First-principles data

* hexagonal Mn$_6$Si$_2$B (P$\bar{6}$2m, No. 189): r2SCAN V/N 12.0 Å³/atom
* orthorhombic DyTaN$_2$ (Pnma, No. 62): r2SCAN ρ$_{calc}$ 12.33 g/cm^3, energy above the convex hull of competing phases 16 meV/atom, electronic DOS g(E$_F$) 0.11 per eV per atom
* trigonal ZrTiTe$_3$(0001) slab (P$\bar{3}$1c, No. 163): r²SCAN+rVV10 E$_{vac}$ − E$_F$ 3.87 eV
* hexagonal Rh$_2$SnBi(11$\bar{2}$2) slab (P$\bar{6}$m2, No. 187): r2SCAN E$_{vac}$ − E$_F$ 4.27 eV
* hexagonal Ga$_2$S$_3$, iron substituting for gallium: the study of a defect (r²SCAN, against HSE06's band edges) defect formation energy at mid-gap under the most favorable growth conditions 0.48 eV
* Nb3SiC (Cmcm), interstitial P: r2SCAN (remark: with one C atom pushed out of its site, with the framework broken) single-atom phosphorus binding energy in the host -2.81 eV
* TlMgF$_3$ fluoroperovskite: r²SCAN+rVV10 bulk modulus K 84 GPa
* tetragonal Li$_2$BaSiS$_4$ (I$\bar{4}$2m, No. 121): r2SCAN elastic shear modulus 24 GPa, Young's modulus 61 GPa
* Ag3AuCd (P21/m): r2SCAN net spin moment 0.00 μB/atom
* monoclinic Hg$_2$CdSe$_3$ (Cc, No. 9), interstitial silver atom: r²SCAN+rVV10 single-atom silver binding energy in the host -1.07 eV, excess volume of the cell with one added Ag atom over the pristine cell 16.3 Å³, change in total cell magnetisation on addition of one silver atom 0.00 μ_B
* rhombohedral KPrO$_2$ (R$\bar{3}$m, No. 166): r2SCAN ε$_∞$ (r2SCAN) 3.52
* monoclinic La$_3$BiO$_6$ (C2/c, No. 15): HSE06 V/N 19.1 Å³/atom
* Ag3PS4 (Pmn21): derived from a search for surface states (r²SCAN) (remark: may differ on a face or cut of like energy) bulk bandgap retention at the surface with a semilocal functional 100 %
* rhombohedral Ta$_8$Ru(2$\bar{1}$$\bar{1}$3) slab (R$\bar{3}$, No. 148): r²SCAN+rVV10 surface energy σ 2.97 J m⁻²
* Nb4CuSi (P4/mcc), (110) surface: r2SCAN surface energy σ 2.58 J m⁻²
* triclinic Ti$_{13}$O$_{22}$ (P$\bar{1}$, No. 2): r2SCAN V/N 10.7 Å³/atom